According to PBEsol, a selenium-for-bromine substitution in cubic AgBr6Cs2Sb (1 in 18) has a length of lattice vector a of 11.02 angstrom, a doped-site bond distance d_avg, averaged over the 2 nearest neighbours of 2.560 angstrom and a volumetric strain based on volume per atom of -1.635 %.